Mn on Si's site in diamond cubic Si (space group Fd-3m) (neutral, 3 unpaired electrons) was studied in DFT (r2SCAN) (remark: rough, as its electronic state depends on the k-points; sensitive to a small gap between the defect's levels), where its stretching force constant between Mn and Si (the nearest Si) equals 7.7 eV/Å² and its stretching force constant between Mn and Si (the 2nd to 4th nearest Si) equals 5.9 eV/Å².